compound & system & functional & remark & segregation energy from a substitutional site in bulk Cu (negative if bound) [eV] \\
\hline
Zr at the Σ9 (111)/(-1-15)[1-10] asymmetric tilt grain boundary in fcc Cu & substituting for Cu 1.4 Å from the boundary plane, one solute atom per 1.00 nm² & r2SCAN & this method missed its lab check & -0.62 \\